Computed values

orthorhombic La3ScSi2 in Immm, orthorhombic by r2SCAN => site-projected magnetic moment of Sc 0.34 μ_B, site-projected magnetic moment of Si -0.05 μ_B